First-principles data

Li4Np3S8 (space group R-3m) was studied in r²SCAN shifted to the HSE06 gap, where its calculated optical absorption onset relative to E_g equals 0.15 eV, its optical absorption edge at 10 μm⁻¹ (direct transitions only) equals 3.08 eV, its 589 nm absorption coefficient due to k-conserving transitions equals 0.00 per μm and its theoretical maximum power conversion efficiency of a 0.5 μm thick solar cell from direct absorption equals 11.4 %.
Within r²SCAN+rVV10 shifted to the HSE06 gap, ScGaI4 (space group C2/m) is found to have a calculated optical absorption onset relative to E_g of 0.81 eV, an optical absorption edge at 10 μm⁻¹ (direct transitions only) of 2.31 eV, a 589 nm absorption coefficient due to k-conserving transitions of 3.4 per μm and a theoretical maximum power conversion efficiency of a 0.5 μm thick solar cell from direct absorption of 12.7 %.
OsK₂Rb₃O₆ (space group C2/m) was studied in r²SCAN shifted to the HSE06 gap, where its calculated optical absorption onset relative to E_g equals 0.05 eV, its optical absorption edge at 10 μm⁻¹ (direct transitions only) equals 1.44 eV, its 589 nm absorption coefficient due to k-conserving transitions equals 0.00 per μm and its theoretical maximum power conversion efficiency of a 0.5 μm thick solar cell from direct absorption equals 13.9 %.
Within r²SCAN+rVV10 shifted to the HSE06 gap, Cd₂Rb₂Po₂S (space group C2/m) is found to have a calculated optical absorption onset relative to E_g of 0.10 eV, an optical absorption edge at 10 μm⁻¹ (direct transitions only) of 2.40 eV, a 589 nm absorption coefficient due to k-conserving transitions of 4.6 per μm and a theoretical maximum power conversion efficiency of a 0.5 μm thick solar cell from direct absorption of 26.3 %.
Within r²SCAN+rVV10 shifted to the HSE06 gap, CsTlCeBr6 (space group P-31c) is found to have a calculated optical absorption onset relative to E_g of 0.12 eV, an optical absorption edge at 10 μm⁻¹ (direct transitions only) of 2.39 eV, a 589 nm absorption coefficient due to k-conserving transitions of 0.00 per μm and a theoretical maximum power conversion efficiency of a 0.5 μm thick solar cell from direct absorption of 14.6 %.
Within r²SCAN+rVV10 shifted to the HSE06 gap, AgCaCl₄ (space group I4₁md) is found to have a calculated optical absorption onset relative to E_g of 0.39 eV, an optical absorption edge at 10 μm⁻¹ (direct transitions only) of 1.75 eV, a 589 nm absorption coefficient due to k-conserving transitions of 34 per μm and a theoretical maximum power conversion efficiency of a 0.5 μm thick solar cell from direct absorption of 20.6 %.
Al₂MgTeS₆ (space group C2/c) was studied in r²SCAN shifted to the HSE06 gap, where its calculated optical absorption onset relative to E_g equals 0.13 eV, its optical absorption edge at 10 μm⁻¹ (direct transitions only) equals 2.78 eV, its 589 nm absorption coefficient due to k-conserving transitions equals 0.00 per μm and its theoretical maximum power conversion efficiency of a 0.5 μm thick solar cell from direct absorption equals 12.1 %.
TaLiSe₃ (space group C2) was studied in r²SCAN shifted to the HSE06 gap, where its calculated optical absorption onset relative to E_g equals 0.19 eV, its optical absorption edge at 10 μm⁻¹ (direct transitions only) equals 1.43 eV, its 589 nm absorption coefficient due to k-conserving transitions equals 21 per μm and its theoretical maximum power conversion efficiency of a 0.5 μm thick solar cell from direct absorption equals 27.3 %.
Within r²SCAN+rVV10 shifted to the HSE06 gap, ScBa₃Sb₃ (space group P2₁/c) is found to have a calculated optical absorption onset relative to E_g of 0.05 eV, an optical absorption edge at 10 μm⁻¹ (direct transitions only) of 1.76 eV, a 589 nm absorption coefficient due to k-conserving transitions of 16 per μm and a theoretical maximum power conversion efficiency of a 0.5 μm thick solar cell from direct absorption of 28.9 %.
Within r²SCAN+rVV10 shifted to the HSE06 gap, HfTl₂Se₃ (space group P2₁/m) is found to have a calculated optical absorption onset relative to E_g of 0.61 eV, an optical absorption edge at 10 μm⁻¹ (direct transitions only) of 2.27 eV, a 589 nm absorption coefficient due to k-conserving transitions of 3.6 per μm and a theoretical maximum power conversion efficiency of a 0.5 μm thick solar cell from direct absorption of 18.4 %.
C₁₀H₁₀N₂S₆ (space group P1̄) was studied in r²SCAN+rVV10 shifted to the HSE06 gap, where its calculated optical absorption onset relative to E_g equals 0.05 eV, its optical absorption edge at 10 μm⁻¹ (direct transitions only) equals 1.61 eV, its 589 nm absorption coefficient due to k-conserving transitions equals 28 per μm and its theoretical maximum power conversion efficiency of a 0.5 μm thick solar cell from direct absorption equals 31.6 %.
Within r²SCAN shifted to the HSE06 gap, Ta₃P₆TeO₂₄ (space group R3) is found to have a calculated optical absorption onset relative to E_g of 0.01 eV, an optical absorption edge at 10 μm⁻¹ (direct transitions only) of 0.99 eV, a 589 nm absorption coefficient due to k-conserving transitions of 0.00 per μm and a theoretical maximum power conversion efficiency of a 0.5 μm thick solar cell from direct absorption of 19.3 %.
AgP₃S₆ (space group P2/c) was studied in r²SCAN+rVV10 shifted to the HSE06 gap, where its calculated optical absorption onset relative to E_g equals 0.23 eV, its optical absorption edge at 10 μm⁻¹ (direct transitions only) equals 2.90 eV, its 589 nm absorption coefficient due to k-conserving transitions equals 0.00 per μm and its theoretical maximum power conversion efficiency of a 0.5 μm thick solar cell from direct absorption equals 7.1 %.
Within r²SCAN+rVV10 shifted to the HSE06 gap, Y₂TeS₂ (space group P3̄m1) is found to have a calculated optical absorption onset relative to E_g of 0.57 eV, an optical absorption edge at 10 μm⁻¹ (direct transitions only) of 3.36 eV, a 589 nm absorption coefficient due to k-conserving transitions of 0.00 per μm and a theoretical maximum power conversion efficiency of a 0.5 μm thick solar cell from direct absorption of 3.9 %.
PdTl₂I₂Br₂ (space group Pmm2) was studied in r²SCAN+rVV10 shifted to the HSE06 gap, where its calculated optical absorption onset relative to E_g equals 1.05 eV, its optical absorption edge at 10 μm⁻¹ (direct transitions only) equals 2.88 eV, its 589 nm absorption coefficient due to k-conserving transitions equals 0.62 per μm and its theoretical maximum power conversion efficiency of a 0.5 μm thick solar cell from direct absorption equals 10.9 %.
Within r²SCAN shifted to the HSE06 gap, NbCuO₃ (space group R3̄) is found to have a calculated optical absorption onset relative to E_g of 0.00 eV, an optical absorption edge at 10 μm⁻¹ (direct transitions only) of 2.53 eV, a 589 nm absorption coefficient due to k-conserving transitions of 0.00 per μm and a theoretical maximum power conversion efficiency of a 0.5 μm thick solar cell from direct absorption of 14.1 %.
Within r²SCAN shifted to the HSE06 gap with spin–orbit coupling, PtCs₂Br₄ (space group P4/mmm) is found to have a calculated optical absorption onset relative to E_g of 1.59 eV, an optical absorption edge at 10 μm⁻¹ (direct transitions only) of 4.66 eV, a 589 nm absorption coefficient due to k-conserving transitions of 0.00 per μm and a theoretical maximum power conversion efficiency of a 0.5 μm thick solar cell from direct absorption of 0.3 %.
Within r²SCAN+U shifted to the HSE06 gap, CoBa₃Sb₂O₉ (space group P3̄m1) is found to have a calculated optical absorption onset relative to E_g of 1.09 eV, an optical absorption edge at 10 μm⁻¹ (direct transitions only) of 4.17 eV, a 589 nm absorption coefficient due to k-conserving transitions of 0.088 per μm and a theoretical maximum power conversion efficiency of a 0.5 μm thick solar cell from direct absorption of 8.5 %.
Within r²SCAN+rVV10 shifted to the HSE06 gap, InCuTeS (space group I2₁2₁2₁) is found to have a calculated optical absorption onset relative to E_g of 0.05 eV, an optical absorption edge at 10 μm⁻¹ (direct transitions only) of 2.07 eV, a 589 nm absorption coefficient due to k-conserving transitions of 11 per μm and a theoretical maximum power conversion efficiency of a 0.5 μm thick solar cell from direct absorption of 25.2 %.
Within r²SCAN shifted to the HSE06 gap, Cu₂ErPrO₂S₂ (space group P4mm) (remark: 4f levels left out) is found to have a calculated optical absorption onset relative to E_g of 0.06 eV, an optical absorption edge at 10 μm⁻¹ (direct transitions only) of 3.69 eV, a 589 nm absorption coefficient due to k-conserving transitions of 0.00 per μm and a theoretical maximum power conversion efficiency of a 0.5 μm thick solar cell from direct absorption of 8.8 %.
LiAc2RuO6 (space group C2/m) was studied in r²SCAN shifted to the HSE06 gap, where its calculated optical absorption onset relative to E_g equals 0.29 eV, its optical absorption edge at 10 μm⁻¹ (direct transitions only) equals 3.07 eV, its 589 nm absorption coefficient due to k-conserving transitions equals 0.00 per μm and its theoretical maximum power conversion efficiency of a 0.5 μm thick solar cell from direct absorption equals 6.5 %.
Within r²SCAN+U shifted to the HSE06 gap, NpFeMgO₆ (space group P3̄1c) is found to have a calculated optical absorption onset relative to E_g of 0.04 eV, an optical absorption edge at 10 μm⁻¹ (direct transitions only) of 3.43 eV, a 589 nm absorption coefficient due to k-conserving transitions of 0.00 per μm and a theoretical maximum power conversion efficiency of a 0.5 μm thick solar cell from direct absorption of 8.3 %.
Within r²SCAN+rVV10 shifted to the HSE06 gap, NpLaLi₂Te₄ (space group P2/m) is found to have a calculated optical absorption onset relative to E_g of 0.35 eV, an optical absorption edge at 10 μm⁻¹ (direct transitions only) of 2.32 eV, a 589 nm absorption coefficient due to k-conserving transitions of 6.0 per μm and a theoretical maximum power conversion efficiency of a 0.5 μm thick solar cell from direct absorption of 22.0 %.
SrEu₂As₂O₈ (space group R3̄m) was studied in r²SCAN shifted to the HSE06 gap, where its calculated optical absorption onset relative to E_g equals 0.83 eV, its optical absorption edge at 10 μm⁻¹ (direct transitions only) equals 3.57 eV, its 589 nm absorption coefficient due to k-conserving transitions equals 0.00 per μm and its theoretical maximum power conversion efficiency of a 0.5 μm thick solar cell from direct absorption equals 6.6 %.
Within r²SCAN shifted to the HSE06 gap, CrEr₂S₄ (space group Pca2₁) (remark: 4f levels left out) is found to have a calculated optical absorption onset relative to E_g of 0.30 eV, an optical absorption edge at 10 μm⁻¹ (direct transitions only) of 1.78 eV, a 589 nm absorption coefficient due to k-conserving transitions of 21 per μm and a theoretical maximum power conversion efficiency of a 0.5 μm thick solar cell from direct absorption of 25.9 %.
RbAtF (space group I4/mmm) was studied in r²SCAN+rVV10 shifted to the HSE06 gap, where its calculated optical absorption onset relative to E_g equals 0.41 eV, its optical absorption edge at 10 μm⁻¹ (direct transitions only) equals 4.15 eV, its 589 nm absorption coefficient due to k-conserving transitions equals 1.1 per μm and its theoretical maximum power conversion efficiency of a 0.5 μm thick solar cell from direct absorption equals 10.9 %.
Within r²SCAN shifted to the HSE06 gap, Pu₃CrK₂O₁₂ (space group C2/m) is found to have a calculated optical absorption onset relative to E_g of 0.13 eV, an optical absorption edge at 10 μm⁻¹ (direct transitions only) of 2.25 eV, a 589 nm absorption coefficient due to k-conserving transitions of 1.7 per μm and a theoretical maximum power conversion efficiency of a 0.5 μm thick solar cell from direct absorption of 20.2 %.
BaPdP2O7 (space group Pnma) was studied in r²SCAN shifted to the HSE06 gap, where its calculated optical absorption onset relative to E_g equals 2.01 eV, its optical absorption edge at 10 μm⁻¹ (direct transitions only) equals 5.46 eV, its 589 nm absorption coefficient due to k-conserving transitions equals 0.00 per μm and its theoretical maximum power conversion efficiency of a 0.5 μm thick solar cell from direct absorption equals 0.5 %.
Within r²SCAN shifted to the HSE06 gap, Li3Mg2NpS6 (space group C2/m) is found to have a calculated optical absorption onset relative to E_g of 0.27 eV, an optical absorption edge at 10 μm⁻¹ (direct transitions only) of 2.86 eV, a 589 nm absorption coefficient due to k-conserving transitions of 0.0052 per μm and a theoretical maximum power conversion efficiency of a 0.5 μm thick solar cell from direct absorption of 13.5 %.
LiP₅ (space group Pna2₁) was studied in r²SCAN shifted to the HSE06 gap, where its calculated optical absorption onset relative to E_g equals 0.30 eV, its optical absorption edge at 10 μm⁻¹ (direct transitions only) equals 2.60 eV, its 589 nm absorption coefficient due to k-conserving transitions equals 0.078 per μm and its theoretical maximum power conversion efficiency of a 0.5 μm thick solar cell from direct absorption equals 15.0 %.
ReRb₂O₄ (space group C2/m) was studied in r²SCAN shifted to the HSE06 gap, where its calculated optical absorption onset relative to E_g equals 0.27 eV, its optical absorption edge at 10 μm⁻¹ (direct transitions only) equals 4.91 eV, its 589 nm absorption coefficient due to k-conserving transitions equals 0.00 per μm and its theoretical maximum power conversion efficiency of a 0.5 μm thick solar cell from direct absorption equals 6.9 %.
Within r²SCAN+U+rVV10 shifted to the HSE06 gap, MnTlNa₂Cl₈ (space group P1̄) is found to have a calculated optical absorption onset relative to E_g of 0.05 eV, an optical absorption edge at 10 μm⁻¹ (direct transitions only) of 3.01 eV, a 589 nm absorption coefficient due to k-conserving transitions of 0.00 per μm and a theoretical maximum power conversion efficiency of a 0.5 μm thick solar cell from direct absorption of 14.0 %.